First-principles data

With DFT (r2SCAN), we obtain for an O atom (bonded to 3 In; 3.66 Å from the defect) at an O vacancy holding one H (charge +1; as H on metal; the missing O was bonded to 3 In and 1 Zn; nearest metals In at 2.1 Å, In at 2.2 Å, Zn at 2.2 Å, In at 2.4 Å and Ga at 2.9 Å) in amorphous multicomponent oxide with In, Ga and Zn cations in a mole ratio of 3:1:1 (remark: such values missed their lab check; a learned potential made the glass) a quadrupole coupling C_Q of ¹⁷O of 3.54 MHz and a field-gradient asymmetry η of 0.60. Calculations on an O atom (bonded to 2 Ga and 1 Zn; 3.47 Å from the defect) at an O vacancy holding one H (charge +1; as H on metal; the missing O was bonded to 2 Ga and 1 Zn; nearest metals Zn at 1.7 Å, Ga at 1.8 Å, Ga at 3.1 Å, Ga at 3.3 Å and Ga at 3.3 Å) in gallium zinc oxide (amorphous, 2 Ga per 1 Zn) with HSE06 on r2SCAN geometries (remark: such values missed their lab check; a learned potential made the glass) yield a quadrupole coupling C_Q of ¹⁷O of 5.34 MHz.